- Mg-Y compound MgY₂ (I4/mmm), +1.5% equibiaxial strain in (100): r2SCAN+SOC density of electronic states g(E) within roughly 0.2 eV on either side of the Fermi level 1.339 states/eV per atom, average electron speed at the Fermi level 2.167 10⁵ m/s, strain energy 2.751 meV per atom, mean in-plane normal stress in the tension-positive convention 0.924 GPa
- yttrium nickel aluminum germanide Y₂Ni₃AlGe₄ (P-4m2): HSE06 average volume per atom 16.3 Å^3/atom
- full-Heusler VCo₂Si: WC magnetic moment 0.68 μB/atom
- BaAg₂SnSe₃Te (P1), -3% equibiaxial strain in (001): r²SCAN median optical transition energy 4.381 eV, strain energy 8.799 meV per atom, mean in-plane normal stress in the tension-positive convention -1.560 GPa